NaLaPI (space group P4/mmm) (on the lattice of NaLaAsI) was studied in PET-OMat-S (machine-learned potential), where its B_0 equals 34 GPa. In experiments on Fe (Im-3m), the bulk modulus is 170 GPa (isothermal). bcc elemental iron (space group Im3̄m, cubic) was studied in AM05, where its B_0 equals 228 GPa. Experiment gives AgBr (rock salt, Fm-3m) a bulk modulus of 40.6 GPa (single crystal, from stiffness constants). Within DFT-PBEsol, zinc blende silver monobromide is found to have a B_0 of 37 GPa. Ti₂NbSi₂Ge (space group P2/m, monoclinic) was studied in PET-MAD-S 1.6 (machine-learned potential), where its B_0 equals 126 GPa. Hg4SeTe3 (space group P3m1) was studied in PET-OMAD-S (machine-learned potential), where its B_0 equals 42 GPa. Within PET-OMat-S (machine-learned potential), CoPdGeSi (space group Pm) is found to have a B_0 of 153 GPa. Ni₉Fe₂Mn (space group P4/mmm, tetragonal) was studied in MACE-MPA-0 (machine-learned potential), where its B_0 equals 201 GPa. Within PET-OMat-S (machine-learned potential), CuCoNb (space group Imma, orthorhombic) is found to have a B_0 of 179 GPa. Within PET-OMat-S+D3(BJ) (machine-learned potential), Ga4TeSeS2 (space group P3m1) is found to have a B_0 of 31 GPa. Within SevenNet-0 (machine-learned potential), SrCaNF (space group R3m, rhombohedral) is found to have a B_0 of 59 GPa. Within PET-OMat-S (machine-learned potential), HfGeN₂ (space group C2/m, monoclinic) is found to have a B_0 of 124 GPa. SnBiAuPd₃ (space group P3m1, trigonal) was studied in MACE-MPA-0 (machine-learned potential), where its B_0 equals 95 GPa. As measured, Mg2Sn (Fm-3m) has a bulk modulus of 41 GPa. antifluorite Mg2Sn (space group Fm-3m) was studied in DFT (r2SCAN), where its B_0 equals 47 GPa. Within DFT (r2SCAN), Li₂SbNbO₆ (space group R3̄, rhombohedral) is found to have a B_0 of 157 GPa. NaLaOS (space group P4/nmm, tetragonal) was studied in MACE-MPA-0 (machine-learned potential), where its B_0 equals 60 GPa. Bi₃Sb₅ (space group R3m, rhombohedral) was studied in PET-OMat-S+D3(BJ) (machine-learned potential), where its B_0 equals 38 GPa. Within PET-MAD-S 1.6+D3(BJ) (machine-learned potential), Y₃GaSc₂N₆ (space group Cm, monoclinic) is found to have a B_0 of 151 GPa. Within SevenNet-l3i5 (machine-learned potential), Al₂CuHgO₄ (space group P6̄m2, hexagonal) is found to have a B_0 of 134 GPa. Within DFT-PBEsol, ordered In₀.₅Ga₀.₅P (space group P4̄m2, tetragonal) (on the lattice of InGaAs2) is found to have a B_0 of 42 GPa. AlGaO₃ (space group R3̄, rhombohedral) was studied in DFT-PBEsol, where its B_0 equals 230 GPa. Within PW91, zinc blende Si₀.₅Ge₀.₅ is found to have a B_0 of 72 GPa. Ni4GeSi3 (space group R3) was studied in MACE-MPA-0 (machine-learned potential), where its B_0 equals 174 GPa. Experiment gives unstrained HfS2 (P-3m1) a bulk modulus of 31.9 GPa. Within DFT (LDA), HfS₂ (hafnium(IV) sulfide) (space group P3̄m1, trigonal) (on the lattice of HfSe2) is found to have a B_0 of 16 GPa. Within PET-OMat-S (machine-learned potential), MnFeNaO₄ (space group Imma, orthorhombic) (remark: not the ground state) is found to have a B_0 of 120 GPa. Within PBE+D3, ordered AlP₀.₄As₀.₆ (space group R3m, rhombohedral) is found to have a B_0 of 76 GPa. ordered Al₀.₅In₀.₅CuO₂ (space group P2/m, monoclinic) was studied in DFT-PBE, where its B_0 equals 141 GPa. Within PET-OMat-S (machine-learned potential), Zn₂HgCd₃S₆ (space group Cm, monoclinic) is found to have a B_0 of 56 GPa. Cd2ZnO3 (space group Immm) was studied in MACE-MPA-0 (machine-learned potential), where its B_0 equals 136 GPa. Within PET-OMat-S (machine-learned potential), Ru₃Si₂ (space group P6̄m2, hexagonal) is found to have a B_0 of 218 GPa. SiSn (space group P3m1) was studied in DFT (r2SCAN), where its B_0 equals 63 GPa. Within SevenNet-l3i5 (machine-learned potential), ordered Sn₀.₂₅Si₀.₇₅ (space group P4̄m2, tetragonal) is found to have a B_0 of 62 GPa. Within DFT-PBE, ZnAgPt₂ (space group P4/mmm, tetragonal) is found to have a B_0 of 163 GPa.